Calculated properties

SnGe$_{3}$Si [Cm, no. 8], In on the Ge site (site 1 of 6), site fraction 1/18
functional: vdW-DF3-opt2
remark: doubtful: it includes the strain energy of another functional's geometry
substitution energy: 0.54 eV

NaO [P4$_{2}$/mnm, no. 136]
functional: DFT-HSE06
lattice constant a: 5.422 Å
lattice constant c: 4.146 Å
density: 2.125 g/cm³
mean distance to the nearest neighbour: 1.890 Å
mean distance from Na to its 4 nearest neighbours: 2.276 Å
expt.: NaO (hexagonal, P-62m): density 2.6 g/cm³

distorted perovskite SrHfS$_{3}$, K on the Sr site, site fraction 1/8
functional: DFT-r2SCAN
lattice constant a: 7.091 Å
lattice constant b: 9.766 Å
lattice constant c: 6.740 Å
mean distance from the doped site to its 8 nearest neighbours: 3.219 Å
change in volume per atom: 0.204 %

LaRhAsO [P4/nmm, no. 129], neutral vacant La site, relative to the pure elements, supercell of 32 atoms
functional: rMS-RPBEl
remark: doubtful: it includes the strain energy of another functional's geometry
formation energy: 5.62 eV

Mg$_{6}$Pt$_{5}$Au [P2/m, no. 10], neutral Au-on-Mg antisite (next to 2 Au, 4 Mg and 6 Pt), simulation box of 24 atoms
functional: r2SCAN+rVV10
density of states within about 0.4 eV of the Fermi level: 0.224 states/eV per atom

CdCo$_{2}$F$_{6}$ [P$\bar{3}$1m, no. 162], Ga on the Co site, site fraction 1/6
functional: PBEsol+U
remark: doubtful: the moment doesn't fit the electron count, so bands are partly filled on this k-mesh
net spin moment of the cell: 15.04 μB
largest spin moment on one atom: 2.836 μB

(11$\bar{2}$0) Au$_{3}$Sb$_{2}$ surface [R$\bar{3}$m, no. 166], film thickness 5.9 Å
functional: rev-vdW-DF2
calculated band gap: 0.00 eV

Sc4ZrRh5 [P4/mmm], (110) surface, 9.0 Å film
functional: HSE03
calculated band gap: 0.00 eV

(10$\bar{1}$0) K$_{2}$MnGeF$_{6}$ surface [R$\bar{3}$, no. 148], film thickness 5.2 Å
functional: PBEsol+DMFT
largest lasting moment of a d shell in the paramagnet: 4.897 μB
largest instantaneous moment of a d shell: 4.907 μB

AuAsTe$_{4}$ [C2/m, no. 12], neutral native Te interstitial, simulation box of 36 atoms
functional: DFT-r2SCAN
largest shift of a host atom: 3.190 Å

(100) HfTaC$_{2}$ surface [P4/nmm, no. 129], film thickness 8.0 Å
functional: DFT-PBEsol
work function: 3.80 eV

MgY2S3 [P-3m1]
functional: DFT-r2SCAN
remark: doubtful: it includes the strain energy of another functional's geometry
formation energy: -2.05 eV per atom